According to HSE06 with spin-orbit coupling, β-Mg2Si has a difference between the direct and fundamental band gaps (HSE06+SOC) of 1.98 eV and a HSE06 energy gap without minus with spin-orbit interaction of 0.01 eV.
At the HSE06 with spin-orbit coupling level, YB3O6 [C2] shows a difference between the direct and fundamental band gaps (HSE06+SOC) of 0.15 eV and a HSE06 energy gap without minus with spin-orbit interaction of 0.00 eV.
According to HSE06 with spin-orbit coupling, Zn4TeSe3 [P-43m] has a difference between the direct and fundamental band gaps (HSE06+SOC) of 0.00 eV and a HSE06 energy gap without minus with spin-orbit interaction of 0.20 eV.
According to HSE06 with spin-orbit coupling, In3Bi2S7 [C2/m] has a difference between the direct and fundamental band gaps (HSE06+SOC) of 0.19 eV and a HSE06 energy gap without minus with spin-orbit interaction of 0.33 eV.
According to HSE06 with spin-orbit coupling, Ca3Ga2P4 [C2/c] has a difference between the direct and fundamental band gaps (HSE06+SOC) of 0.10 eV and a HSE06 energy gap without minus with spin-orbit interaction of 0.05 eV.
At the HSE06 with spin-orbit coupling level, 3R-MoSe2 [R3m] shows a difference between the direct and fundamental band gaps (HSE06+SOC) of 0.35 eV and a HSE06 energy gap without minus with spin-orbit interaction of 0.04 eV.
At the HSE06 with spin-orbit coupling level, SiAsS [P-1] shows a difference between the direct and fundamental band gaps (HSE06+SOC) of 0.59 eV and a HSE06 energy gap without minus with spin-orbit interaction of 0.00 eV.
According to HSE06 with spin-orbit coupling, GaZnAgSe3 [Cm] has a difference between the direct and fundamental band gaps (HSE06+SOC) of 0.01 eV and a HSE06 energy gap without minus with spin-orbit interaction of 0.00 eV.
According to HSE06 with spin-orbit coupling, Li2BaSe2 [P-3m1] has a difference between the direct and fundamental band gaps (HSE06+SOC) of 0.45 eV and a HSE06 energy gap without minus with spin-orbit interaction of 0.14 eV.
According to HSE06 with spin-orbit coupling, ZnCu2SiTe2S2 [C2] has a difference between the direct and fundamental band gaps (HSE06+SOC) of 0.01 eV and a HSE06 energy gap without minus with spin-orbit interaction of 0.13 eV.
At the HSE06 with spin-orbit coupling level, Bi2CaBa2 [Cmc21] shows a difference between the direct and fundamental band gaps (HSE06+SOC) of 0.11 eV and a HSE06 energy gap without minus with spin-orbit interaction of 0.42 eV.
According to HSE06 with spin-orbit coupling, Cd2CaSb2 [P-3m1] has a difference between the direct and fundamental band gaps (HSE06+SOC) of 0.08 eV and a HSE06 energy gap without minus with spin-orbit interaction of 0.25 eV.
At the HSE06 with spin-orbit coupling level, Bi3O2S3 [I4/mmm] shows a difference between the direct and fundamental band gaps (HSE06+SOC) of 0.00 eV and a HSE06 energy gap without minus with spin-orbit interaction of 0.46 eV.
At the HSE06 with spin-orbit coupling level, Sb2SiTe4 [R-3m] shows a difference between the direct and fundamental band gaps (HSE06+SOC) of 0.00 eV and a HSE06 energy gap without minus with spin-orbit interaction of 0.30 eV.
According to HSE06 with spin-orbit coupling, SnCdCu2Se3S [Cm] has a difference between the direct and fundamental band gaps (HSE06+SOC) of 0.00 eV and a HSE06 energy gap without minus with spin-orbit interaction of 0.05 eV.
According to HSE06 with spin-orbit coupling, HfCu2Te3 [C2/m] has a difference between the direct and fundamental band gaps (HSE06+SOC) of 0.27 eV and a HSE06 energy gap without minus with spin-orbit interaction of 0.14 eV.
At the HSE06 with spin-orbit coupling level, Hg3MgSe4 [P-43m] shows a difference between the direct and fundamental band gaps (HSE06+SOC) of 0.00 eV and a HSE06 energy gap without minus with spin-orbit interaction of 0.12 eV.
According to HSE06 with spin-orbit coupling, La3BiS6 [R-3] has a difference between the direct and fundamental band gaps (HSE06+SOC) of 0.16 eV and a HSE06 energy gap without minus with spin-orbit interaction of 0.76 eV.
According to HSE06 with spin-orbit coupling, BaPb3Te4 [Cmmm] has a difference between the direct and fundamental band gaps (HSE06+SOC) of 0.02 eV and a HSE06 energy gap without minus with spin-orbit interaction of 1.02 eV.
At the HSE06 with spin-orbit coupling level, Ba2SnAs2O8 [R-3m] shows a difference between the direct and fundamental band gaps (HSE06+SOC) of 0.20 eV and a HSE06 energy gap without minus with spin-orbit interaction of 0.04 eV.
According to HSE06 with spin-orbit coupling, SiTeS [P21/c] has a difference between the direct and fundamental band gaps (HSE06+SOC) of 0.07 eV and a HSE06 energy gap without minus with spin-orbit interaction of 0.03 eV.
According to HSE06 with spin-orbit coupling, GaSb has a difference between the direct and fundamental band gaps (HSE06+SOC) of 0.00 eV and a HSE06 energy gap without minus with spin-orbit interaction of 0.24 eV.
According to HSE06 with spin-orbit coupling, AlBaBO4 [Cm] has a difference between the direct and fundamental band gaps (HSE06+SOC) of 0.04 eV and a HSE06 energy gap without minus with spin-orbit interaction of 0.00 eV.
At the HSE06 with spin-orbit coupling level, MgZn4Te5 [P3m1] shows a difference between the direct and fundamental band gaps (HSE06+SOC) of 0.00 eV and a HSE06 energy gap without minus with spin-orbit interaction of 0.31 eV.
According to HSE06 with spin-orbit coupling, Zn2SrSb2 [P-3m1] has a difference between the direct and fundamental band gaps (HSE06+SOC) of 0.01 eV and a HSE06 energy gap without minus with spin-orbit interaction of 0.26 eV.
At the HSE06 with spin-orbit coupling level, Al5Sb3Te3 [Pmm2] shows a difference between the direct and fundamental band gaps (HSE06+SOC) of 0.07 eV and a HSE06 energy gap without minus with spin-orbit interaction of 0.06 eV.
At the HSE06 with spin-orbit coupling level, CdKSb [P4/nmm] shows a difference between the direct and fundamental band gaps (HSE06+SOC) of 0.00 eV and a HSE06 energy gap without minus with spin-orbit interaction of 0.22 eV.
According to HSE06 with spin-orbit coupling, CaSb2Te4 [R-3m] has a difference between the direct and fundamental band gaps (HSE06+SOC) of 0.00 eV and a HSE06 energy gap without minus with spin-orbit interaction of 0.36 eV.
According to HSE06 with spin-orbit coupling, BiTlS2 [R-3m] has a difference between the direct and fundamental band gaps (HSE06+SOC) of 0.00 eV and a HSE06 energy gap without minus with spin-orbit interaction of 0.56 eV.
At the HSE06 with spin-orbit coupling level, YSb3Se6 [P21/m] shows a difference between the direct and fundamental band gaps (HSE06+SOC) of 0.06 eV and a HSE06 energy gap without minus with spin-orbit interaction of 0.07 eV.
At the HSE06 with spin-orbit coupling level, AgAlS2 [P3m1] shows a difference between the direct and fundamental band gaps (HSE06+SOC) of 0.07 eV and a HSE06 energy gap without minus with spin-orbit interaction of 0.01 eV.
According to HSE06 with spin-orbit coupling, AgInS2 [P3m1] has a difference between the direct and fundamental band gaps (HSE06+SOC) of 0.27 eV and a HSE06 energy gap without minus with spin-orbit interaction of 0.02 eV.